r²SCAN-D4//ωB97X-D3(BJ) gives the gas-phase dissociative electron attachment e⁻ + InMe2(OH2) → InMe(OH2) + CH3⁻ (remark: not checked against measurements) a thermochemical threshold Eth(0 K) of 1.26 eV.
PBE0-D3(BJ)//ωB97X-D3(BJ) predicts that the gas-phase dissociative ionization e⁻ + Rh(NMe2)3 → Rh(NMe2)2 + NMe2⁺ + 2 e⁻ (remark: not checked against measurements; a ground state's spin is unsure; the ion is taken intact, though it has a lower isomer) has a thermochemical threshold Eth(0 K) of 11.08 eV.
ωB97M-V//ωB97X-D3(BJ) predicts that the dissociation of an isolated CFBr3 molecule into CBr3 and F⁻ upon capture of a free electron (remark: not checked against measurements) has a thermochemical threshold Eth(0 K) of 1.15 eV.
PBE0-D3(BJ)//ωB97X-D3(BJ) predicts that the gas-phase dissociative ionization e⁻ + SiH3(OMe) → SiH3 + OCH3⁺ (rearranged) + 2 e⁻ (remark: not checked against measurements) has a thermochemical threshold Eth(0 K) of 11.76 eV.
ωB97M-V//ωB97X-D3(BJ) gives the gas-phase ion-pair formation e⁻ + WCl5(AsH3) → WCl5⁻ + AsH3⁺ + e⁻ (remark: not checked against measurements; far from the other functionals) a thermochemical threshold Eth(0 K) of 6.61 eV.
ωB97M-V//ωB97X-D3(BJ) gives the gas-phase electron-impact dissociative ionization e + CF3CF2CH3 → CH3CF2⁺ + CF3 + 2e (parent molecule: 1,1,1,2,2-pentafluoropropane) a thermochemical threshold Eth(0 K) of 11.78 eV.
r²SCAN-D4//ωB97X-D3(BJ) gives the gas-phase DEA pathway of Zn(SiH3)2 with Zn(SiH3)⁻ as the ionic fragment and SiH3 as the neutral fragment (remark: not checked against measurements) a thermochemical threshold Eth(0 K) of 1.48 eV.
B2GP-PLYP-D3(BJ)//ωB97X-D3(BJ) predicts that the gas-phase electron–IrCl4 collision process yielding the IrCl3⁺ fragment ion, a neutral Cl atom and 2 free electrons (remark: not checked against measurements; a ground state's spin is unsure) has a thermochemical threshold Eth(0 K) of 11.52 eV.
PBE0-D3(BJ)//ωB97X-D3(BJ) predicts that the gas-phase dissociative ionization e⁻ + SiF2(OtBu) → SiF(OtBu)⁺ + F + 2 e⁻ (remark: not checked against measurements) has a thermochemical threshold Eth(0 K) of 13.44 eV.
r²SCAN-D4//ωB97X-D3(BJ) predicts that the dipolar dissociation (DD) channel e⁻ + TaO2F → O⁻ + [TaOF]⁺ + e⁻ (gas phase) (remark: not checked against measurements) has a thermochemical threshold Eth(0 K) of 13.53 eV.
B2GP-PLYP-D3(BJ)//ωB97X-D3(BJ) gives the gas-phase dissociative electron attachment e⁻ + TiCl2(NMe2)2 → TiCl2(NMe2)⁻ + NMe2 (remark: not checked against measurements) a thermochemical threshold Eth(0 K) of 2.37 eV.
ωB97M-V//ωB97X-D3(BJ) gives VF(g) + e⁻ → V(g) + F⁻(g) (remark: not checked against measurements; a ground state's spin is unsure) a thermochemical threshold Eth(0 K) of 2.22 eV.
B2GP-PLYP-D3(BJ)//ωB97X-D3(BJ) gives the gas-phase ion-pair formation e⁻ + InMe(CF3) → In(CF3)⁺ + CH3⁻ + e⁻ (remark: not checked against measurements) a thermochemical threshold Eth(0 K) of 8.91 eV.
CCSD(T)//ωB97X-D3(BJ) gives the gas-phase electron-impact dissociative ionization e + ZrCl2(NH2)2 → ZrCl2(NH2)⁺ + NH2 + 2e (remark: not checked against measurements) a thermochemical threshold Eth(0 K) of 11.41 eV.
ωB97M-V//ωB97X-D3(BJ) gives the gas-phase dissociative ionization e⁻ + HfCpMe2 → HfMe2⁺ + Cp + 2 e⁻ (remark: not checked against measurements) a thermochemical threshold Eth(0 K) of 10.88 eV.
r²SCAN-D4//ωB97X-D3(BJ) predicts that the gas-phase electron-impact dissociative ionization e + In(OAc)3 → In(OAc)2⁺ + OAc + 2e (remark: not checked against measurements) has a thermochemical threshold Eth(0 K) of 10.76 eV.
r²SCAN-D4//ωB97X-D3(BJ) gives the gas-phase dissociative ionization e⁻ + TiCp2Me2 → TiCpMe2⁺ + Cp + 2 e⁻ (remark: not checked against measurements) a thermochemical threshold Eth(0 K) of 9.64 eV.
CCSD(T)//ωB97X-D3(BJ) gives the gas-phase dissociative electron attachment e⁻ + SnH2Me → SnH2⁻ + CH3 (remark: not checked against measurements) a thermochemical threshold Eth(0 K) of 0.52 eV.
PBE0-D3(BJ)//ωB97X-D3(BJ) gives the dissociation of an isolated AlBr3 molecule into AlBr2 and Br⁻ upon capture of a free electron (remark: not checked against measurements) a thermochemical threshold Eth(0 K) of 0.82 eV.
PBE0-D3(BJ)//ωB97X-D3(BJ) gives the gas-phase electron-impact dissociative ionization AlCl2(NCO) + e⁻ → NCO⁺ + AlCl2 + 2e⁻ (remark: not checked against measurements) a thermochemical threshold Eth(0 K) of 16.75 eV.
ωB97M-V//ωB97X-D3(BJ) predicts that the gas-phase dissociative electron attachment e⁻ + InH2(iPr) → InH2⁻ + iPr (remark: not checked against measurements) has a thermochemical threshold Eth(0 K) of 0.94 eV.
r²SCAN-D4//ωB97X-D3(BJ) predicts that the gas-phase dissociative electron attachment e⁻ + InMe2(NEt2) → InMe(NEt2)⁻ + CH3 (remark: not checked against measurements) has a thermochemical threshold Eth(0 K) of 0.87 eV.
PBE0-D3(BJ)//ωB97X-D3(BJ) gives the gas-phase dissociative ionization e⁻ + RhCp(C2Me2)(CO) → RhCp(CO) + MeC≡CMe⁺ + 2 e⁻ (C2Me2: 2-butyne) (remark: not checked against measurements; a ground state's spin is unsure) a thermochemical threshold Eth(0 K) of 11.06 eV.
B2GP-PLYP-D3(BJ)//ωB97X-D3(BJ) gives the gas-phase dissociative ionization e⁻ + triazole → C2H2N3 (SMILES C1=NC=N[N]1) + H⁺ + 2 e⁻ (parent molecule: 1,2,4-triazole) (remark: this method's mean absolute error is over its lab check's limit) a thermochemical threshold Eth(0 K) of 18.23 eV.